Simulation summary

When CrTl2F6 (P-3m1) is calculated with r²SCAN, the lowest zone-center optical phonon frequency (negative if imaginary) is 40.16 cm^-1.